Calculated properties

We ran SOGGA on CaCdYZn (P4mm) and found that its ΔEf is -0.30 eV/atom.
We ran DFT (r2SCAN) on trigonal RuWNb₂C₄ (P3m1) and found that its ΔEf is -0.05 eV/atom.
We ran BEEF-vdW on tetragonal InBa₂O₃Cl (P4/nmm) and found that its ΔEf is -2.42 eV/atom.
When Hf3ZrN4 (Pmm2) is calculated with DFT (r2SCAN), the ΔEf is -1.87 eV/atom.
We ran PET-OMAD-S (machine-learned potential) on rhombohedral Zn₄MgS₄Se (R3m) and found that its ΔEf is -0.88 eV/atom.
When trigonal Cd₃Be₃SeTe₅ (P3m1) is calculated with DFT (r2SCAN), the ΔEf is -0.43 eV/atom.
We ran r2SCAN+D3(BJ) on rhombohedral Zr₃S₂Se₄ (R3) and found that its ΔEf is -1.68 eV/atom.
When ZrSi7 (Fm-3m) is calculated with DFT (PBEsol), the ΔEf is 0.05 eV/atom.
We ran PET-MAD-S 1.6 (machine-learned potential) on InGa2AlSb4 (P3m1) and found that its ΔEf is -0.22 eV/atom.
When TiIrAgGa (F-43m) is calculated with MACE-MPA-0 (machine-learned potential), the ΔEf is -0.35 eV/atom.
When tetragonal Zn₃MgBa₄Ge₄ (I4̄2m) is calculated with hybrid DFT (HSE06), the ΔEf is -0.53 eV/atom.
We ran DFT (r2SCAN) on tetragonal Zr₂Ta (I4/mmm) and found that its ΔEf is 0.16 eV/atom.